DFT results

| Formula | Symmetry | Case | Method | Remark | Top optical phonon [cm-1] |
|---|---|---|---|---|---|
| GeSi7 | P-4m2 | +4.5% biaxial strain in the (001) plane | r2SCAN | without LO-TO splitting | 474 |
| tin(II) iodide (SnI2) | P3m1 | - | LDA | without LO-TO splitting | 156 |